With r²SCAN+U, we obtain for Fe₂V₄O₁₃ (iron vanadium oxide) [P2₁/c, no. 14] an electron occupation of the 3d subshell per iron atom of 5.5, an occupied Fe 3d band center relative to the valence band maximum of -5.58 eV, an electron occupation of the 3d subshell per vanadium atom of 2.9, an occupied V 3d band center relative to the valence band maximum of -3.25 eV, an electron occupation of the 2p subshell per oxygen atom of 4.8 and an occupied O 2p band center relative to the valence band maximum of -2.32 eV. Calculations on Ni8PtAs2 [Cm] with DFT-r2SCAN yield an electron occupation of the 4p subshell per arsenic atom of 3.7 and an occupied As 4p band center relative to the Fermi level of -5.56 eV. With DFT-HSE06, we obtain for Rb₂PdH₄ (rubidium palladium hydride) [P4₂/mnm, no. 136] a calculated minimum vertical gap between the valence and conduction bands of 4.33 eV and a calculated Eg^SOC of 4.29 eV. Calculations on K3ErCl6 [P21/c] with r²SCAN+rVV10 shifted to the HSE06 gap yield a n(0) of 1.64, an ε_inf of 2.70, a refractive index at 589 nm of 1.66, a long-wavelength birefringence of 0.008, a birefringence value (Δn) at λ = 589 nm of 0.008 and an Abbe value of 45.